Simulation summary

[r²SCAN shifted to the HSE06 gap] Ac(CN2)F (P21/m): refractive index at 589 nm (at 41° from c) = 1.77, refractive index at 589 nm (along b) = 1.79, refractive index at 589 nm (at 27° from a) = 2.30
[r²SCAN+rVV10 shifted to the HSE06 gap] C19H12INO (P21): refractive index at 589 nm (at 34° from c) = 2.03, refractive index at 589 nm (along b) = 2.06, refractive index at 589 nm (at 25° from a) = 2.09
[r²SCAN shifted to the HSE06 gap] KAg(NO3)2 (P21/c): refractive index at 589 nm (at 30° from c) = 1.55, refractive index at 589 nm (along b) = 1.78, refractive index at 589 nm (at 37° from a) = 1.79
[r²SCAN+rVV10 shifted to the HSE06 gap] C20H12Cd3N2O12 (P-1): refractive index at 589 nm (at 37° from b) = 1.63, refractive index at 589 nm (at 52° from a) = 2.01, refractive index at 589 nm (at 42° from a) = 2.04
[r²SCAN shifted to the HSE06 gap] RbLiU₂S₅ (I4/mcm): refractive index at 589 nm (across c) = 2.89, refractive index at 589 nm (along c) = 2.46
[r²SCAN+rVV10 shifted to the HSE06 gap] Sr₂CaUP₄ (P2/m): refractive index at 589 nm (along b) = 3.38, refractive index at 589 nm (at 49° from c) = 3.52, refractive index at 589 nm (at 30° from a) = 4.18
[r²SCAN+U+rVV10 shifted to the HSE06 gap] Mn₅SnO₁₂ (C2/m): refractive index at 589 nm (perpendicular to the ab plane) = 2.19, refractive index at 589 nm (along a) = 2.75, refractive index at 589 nm (along b) = 2.75
[r²SCAN shifted to the HSE06 gap] Na₂CdSi₂O₆ (Pmn2₁): refractive index at 589 nm (along a) = 1.64, refractive index at 589 nm (along b) = 1.65, refractive index at 589 nm (along c) = 1.65